Calculations on the Σ7 (41-50) twin boundary in WC-type TaN with r2SCAN meta-GGA (remark: a lower structure may exist) yield a shortest N-N distance of 2.60 Å, a shortest N-Ta distance of 2.01 Å and a shortest Ta-Ta distance of 2.76 Å. Calculations on Hf_W at the unstable stacking fault along the 1/2[1-11] slip path on (110) in W (tungsten) (Im-3m) with RPBE on r²SCAN geometries (remark: not checked against measurements) yield a segregation energy (on the site nearest the fault plane, negative if bound) of -0.200 eV.